First-principles data

Compound, Symmetry, Case, Method, Remark, Result
hexagonal BN, -, "defect pair of carbon at the nitrogen position and a boron-on-nitrogen antisite defect, at the measured lattice, charge 0, spin 1/2, about C1 symmetry, nucleus: N with 3 B at 1.47 to 1.48 Å, 2.76 Å from the atom with the most spin", DD-PBE0 on HSE06 geometries, -, ¹⁴N Fermi contact hyperfine constant 2.13 MHz; ¹⁴N anisotropic hyperfine constant b (A∥ = a + 2b) 1.11 MHz; site spin magnetisation (Voronoi-cell integration) 0.018 electrons
2H-AlN, -, "defect pair of magnesium at the aluminum position and magnesium at the aluminum position, charge -1, spin 1/2, about Cs symmetry, nucleus: N with 3 Al at 1.84 to 1.87 Å and 1 Mg at 2.01 Å, 3.23 Å from the atom with the most spin, mean of 2 alike", DD-PBE0 on HSE06 geometries, -, ¹⁴N Fermi contact hyperfine constant 2.12 MHz; ¹⁴N anisotropic hyperfine constant b (A∥ = a + 2b) 2.15 MHz; e²Qq/h (¹⁴N) -0.46 MHz; site spin magnetisation (Voronoi-cell integration) 0.039 electrons
wurtzite GaN, P63mc, "Mn on Ga's site next to interstitial Be, charge +1, spin 5/2, about Cs symmetry, nucleus: N with 1 Be at 1.66 Å, 3 Ga at 1.98 to 2.06 Å and 1 Mn at 2.18 Å, 2.18 Å from the atom with the most spin, mean of 2 alike", PBEsol on HSE06 geometries, -, ¹⁴N Fermi contact hyperfine constant 3.32 MHz; ¹⁴N anisotropic hyperfine constant b (A∥ = a + 2b) 0.50 MHz; e²Qq/h (¹⁴N) -0.99 MHz; site spin magnetisation (Voronoi-cell integration) 0.086 electrons
beta-Si3N4, -, "silver at the silicon position, charge +1, spin 2, about Cs symmetry, nucleus: N with 2 Si at 1.71 Å and 1 Ag at 2.05 Å, 3.08 Å from the atom with the most spin", PBEsol on HSE06 geometries, the ground state is unsure, ¹⁴N Fermi contact hyperfine constant 6.18 MHz; ¹⁴N anisotropic hyperfine constant b (A∥ = a + 2b) 3.95 MHz; e²Qq/h (¹⁴N) 2.01 MHz; site spin magnetisation (Voronoi-cell integration) 0.445 electrons